DFT results

LAK on r²SCAN geometries gives an O atom (bonded to 2 Ga and 1 Zn; 3.85 Å from the defect) at an O vacancy (charge 0; the missing O was bonded to 1 In, 1 Ga and 2 Zn; nearest metals In at 1.9 Å, Zn at 2.0 Å, Zn at 2.2 Å, Ga at 2.3 Å and Zn at 3.6 Å) in a-InGaZnO4 (low density, 5.53 g/cc) (remark: such values missed their lab check; a learned potential made the glass) a quadrupole coupling C_Q of ¹⁷O of 4.19 MHz.